near-interface Si dangling bond (Ge, O and Si back bonds) with extra H in HfO₂/SiO₂/Si₀.₅Ge₀.₅(001) (Si₀.₅Ge₀.₅ strained to Si), Si₀.₅Ge₀.₅ side of interface 4, the lower (001) face of Si₀.₅Ge₀.₅ against SiO₂, 0.4 Å in / r²SCAN (remark: one site in one model; a lower structure may be missing; includes a wider rearrangement of the stack; the same calculation in HSE06 missed its lab check) / binding energy (positive if bound) relative to interstitial H 6.7 Å into the Si0.5Ge0.5 (Fermi level at the VBM of Si0.5Ge0.5) 2.70 eV